Computed values

We ran DFT (r2SCAN) on Gd6O12Te (R-3) and found that its electron density of states mass is 0.86 m_e, its effective density of conduction states at 300 K is 2e+19 per cm³, its distance to the next conduction band of its spin is 1.28 eV, its hole mass is 5.4 m_e, its hole density of states mass is 15 m_e and its effective density of valence states at 300 K is 1.4e+21 per cm³.
When La3Sn (Pm-3m) is calculated with DFT (r2SCAN), the reflectance (450 nm) is 52 %, the reflectance (550 nm) is 59 %, the reflectance (633 nm) is 62 % and the reflectance (650 nm) is 62 %.
When Ga3Ge4La2 (Cmce) is calculated with DFT (r2SCAN), the absorption of a small sphere in water (400 to 700 nm) is 9.9 μm²/μm³ and the absorption of a small sphere in water (700 to 1350 nm) is 2.8 μm²/μm³.
When Ba6IrCu (R-3) is calculated with DFT (r2SCAN), the elastic constant (C15) is -1.4 GPa.